DFT results

formula  case  theory  remark  ΔE of reaction with adsorbates at infinite separation [eV]
the reaction CCHCCO* → CCHC* + CO* on Ru(10-11)  -  rev-vdW-DF2  not checked against measurements  -0.77
the reaction HCOOH* → HCOO* + H* on Mo(110) precovered with 10.7 F per nm²  1.12 nm² cell  RPBE//rev-vdW-DF2  not checked against measurements; the layer rearranges into a higher form than its reference, and a lower one may exist; the layer has a lower arrangement that the search missed  -0.99